First-principles data

| Crystal | Case | Theory | Wiberg bond order from Pb to the ligand's amine N | Wiberg bond order from Pb to the ligand's alcohol OH | Lowest Wiberg bond order from Pb to water | Highest Wiberg bond order from Pb to water |
|---|---|---|---|---|---|---|
| aqueous [Pb(C₂H₇NO)(H₂O)₄]²⁺ ion | distorted pentagonal pyramidal, singlet, ligand bound by 1 alcohol OH and 1 amine N, protonated at coordinated alcohol O; ligand, in any protonation state: ethanolamine | ωB97M-V/SMD//B3LYP-D4 with no outer waters | 0.40 | 0.15 | 0.16 | 0.20 |